When Zr3Sc2N4(10-10) surface (space group P-3m1, #164) (5.6 Å slab) is calculated with MACE-MPA-0 (machine-learned potential), the surface formation energy is 2.14 J m⁻².